At the r2SCAN with half a core hole level, an O atom (of a hydroxyl; neighbours Ga at 1.95 Å (which has 4 O), Zn at 2.07 Å (5 O), Zn at 2.36 Å (5 O); H at 0.968 Å; 0.97 Å from the defect) at interstitial H (charge +1; as a hydroxyl; nearest metals Ga at 2.3 Å, Zn at 2.6 Å, Zn at 2.9 Å, Zn at 3.6 Å and Zn at 3.6 Å) in amorphous InGaZnO4 of low density (5.53 g/cm³) (1 eV broadening, energy scale calibrated to ZnO's measured peak) (remark: not checked against measurements; a learned potential made the glass; includes a lasting rearrangement of the glass) shows an O K-edge XANES peak height (absolute cross section, peak 1 of 2) of 1.60 Mb and an O K-edge XAS peak cross-section (peak 2 of 2) of 0.66 Mb.

At the r2SCAN with a full core hole level, an O atom (neighbours In at 2.13 Å (which has 6 O), Ga at 2.13 Å (5 O), In at 2.16 Å (6 O), In at 2.17 Å (6 O)) in amorphous In-Ga-Zn oxide (In:Ga:Zn = 3:1:1) (defect-free, quenched sample 1, 1 eV broadening, energy scale calibrated to ZnO's measured peak) (remark: not checked against measurements; a learned potential made the glass) shows an O K-edge XANES peak height (absolute cross section, peak 1 of 3) of 0.98 Mb, an O K-edge XAS peak cross-section (peak 2 of 3) of 0.83 Mb and an O K-edge XANES intensity at the top of peak 3 of 3 (as a cross section) of 0.68 Mb.

At the r2SCAN with a full core hole level, an O atom (neighbours Zn at 1.91 Å (which has 4 O), In at 2.06 Å (5 O), In at 2.20 Å (6 O), Zn at 2.26 Å (5 O)) in amorphous multicomponent oxide with In, Ga and Zn cations in a mole ratio of 5:1:6 (defect-free, quenched sample 2, 1 eV broadening, energy scale calibrated to ZnO's measured peak) (remark: not checked against measurements; a learned potential made the glass) shows an O K-edge XANES peak height (absolute cross section, peak 1 of 3) of 0.82 Mb, an O K-edge XAS peak cross-section (peak 2 of 3) of 0.73 Mb and an O K-edge XANES intensity at the top of peak 3 of 3 (as a cross section) of 0.65 Mb.

At the r2SCAN with a full core hole level, an O atom (neighbours Ga at 1.91 Å (which has 4 O), Zn at 1.97 Å (5 O), Zn at 2.05 Å (4 O), Zn at 2.10 Å (4 O)) in amorphous multicomponent oxide with In, Ga and Zn cations in a mole ratio of 1:2:1 (defect-free, quenched sample 2, 1 eV broadening, energy scale calibrated to ZnO's measured peak) (remark: not checked against measurements; a learned potential made the glass) shows an O K-edge XANES peak height (absolute cross section, peak 1 of 3) of 1.17 Mb, an O K-edge XAS peak cross-section (peak 2 of 3) of 1.01 Mb and an O K-edge XANES intensity at the top of peak 3 of 3 (as a cross section) of 0.44 Mb.